First-principles data

bare (100) face of TiN, reaction [C5H7O2]* + Mo(cht)(CO)3 → [C5H7O2]Mo(cht)(CO)2* + CO (Mo(cht)(CO)3 = tricarbonyl(cycloheptatriene)molybdenum) at a full inhibitor layer of acetylacetone (enol) (bound by Hacac → C5H7O2* + ½ H2; 3.4 per nm²), 1.78 nm² cell
functional: rev-vdW-DF2//r2SCAN+rVV10
remark: not checked against measurements; from a constrained structure, not a true saddle
ΔE_TS (vs. separated reactants): 4.96 eV

W(110) (clean surface), reaction Mo(C6H6)2 → Mo(C6H6)* + C6H6* at a full inhibitor layer of butanethiol (bound by BuSH → C4H9S* + ½ H2; 6.1 per nm²), 1.48 nm² cell
functional: rev-vdW-DF2//r2SCAN+rVV10
remark: not checked against measurements; a structure isn't fully relaxed; from a constrained structure, not a true saddle; the inhibitors move aside, over an unknown barrier
ΔE_TS (vs. separated reactants): 8.57 eV
transition-state destabilization by the inhibitor (positive if raised), inhibited minus uninhibited surface at their respective best sites: 11.69 eV

Ru(0001) (clean surface), reaction C3H7O* + H2O → iPrOH + OH* at a full inhibitor layer of isopropanol (bound by iPrOH → C3H7O* + ½ H2; 3.8 per nm²), 1.57 nm² cell
functional: rev-vdW-DF2//r2SCAN+rVV10
remark: r2SCAN+rVV10 missed its lab check on layers' densities and losses; a lower path may exist; a structure isn't fully relaxed
ΔE_TS (vs. separated reactants): 0.17 eV

hydroxylated m-ZrO2(-111) slab carrying 4.5 bridging OH per nm², reaction Zr(NMe2)4 → Zr(NMe2)3* + NMe2* (Zr(NMe2)4 = tetrakis(dimethylamido)zirconium) at a full inhibitor layer of acetylacetone (enol) (bound by Hacac + OH* → C5H7O2* + H2O; 3.0 per nm²), 1.33 nm² cell
functional: HSE06-D3(BJ)//r2SCAN+rVV10
remark: not checked against measurements; from a constrained structure, not a true saddle
ΔE_TS (vs. separated reactants): 3.14 eV
ΔE‡ (from the adsorbed state): 3.84 eV
transition-state destabilization by the inhibitor (positive if raised), inhibited minus uninhibited surface at their respective best sites: 5.09 eV

amorphous HfO2 surface bearing 6.7 OH groups per nm², reaction [C8H11O2Si]* + HfCp(NMe2)3 → NMe2* + [C8H11O2Si]Hf(C5H5)(NMe2)2* (HfCp(NMe2)3 = (cyclopentadienyl)tris(dimethylamido)hafnium) at a full inhibitor layer of trimethoxy(phenyl)silane (bound by SiPh(OMe)3 + H* → SiC8H11O2* + CH4O; 2.5 per nm²), 1.19 nm² cell
functional: HSE06-D3(BJ)//r2SCAN+rVV10
remark: not checked against measurements; from a constrained structure, not a true saddle; one patch of a glass that a learned potential made
ΔE_TS (vs. separated reactants): 3.40 eV
ΔE‡ (from the adsorbed state): 4.23 eV

pristine cubic TaN(100), distorted, reaction butanal → C4H7O* + H* (by C-H scission, with the H going to the surface's N), 1.54 nm² cell
functional: rev-vdW-DF2//r2SCAN+rVV10
remark: r2SCAN+rVV10 missed its lab check on barriers; its electronic state is in doubt; the ideal slab's distortion is peculiar to this cell
ΔE_TS (vs. separated reactants): -1.11 eV

amorphous MoO3 with 4.1 OH/nm² (model of the native oxide on Mo), reaction O-H* + HfCl4 → O-HfCl3* + HCl at a full inhibitor layer of pyridine (bound by pyridine → C5H4N* + H*; 2.0 per nm²), 1.46 nm² cell
functional: r2SCAN+rVV10
remark: not checked against measurements; from a constrained structure, not a true saddle; its electronic state is in doubt; one patch of a glass that a learned potential made
ΔE_TS (vs. separated reactants): -1.19 eV
ΔE‡ (from the adsorbed state): 0.82 eV
transition-state destabilization by the inhibitor (positive if raised), inhibited minus uninhibited surface at their respective best sites: -0.52 eV

Mo(110) (clean surface), reaction C8H20NSi* + H2 → SiMe2(nBu)(NMe2) + H* at a full inhibitor layer of butyl(dimethylamino)dimethylsilane (bound by SiMe2(nBu)(NMe2) → SiC8H20N* + ½ H2; 2.0 per nm²), 1.54 nm² cell
functional: optB88-vdW//r2SCAN+rVV10
remark: r2SCAN+rVV10 missed its lab check on layers' densities and losses; a barrierless path may exist; a higher saddle may lie on the way
ΔE_TS (vs. separated reactants): 0.14 eV
largest barrier from a minimum on the path itself: 1.35 eV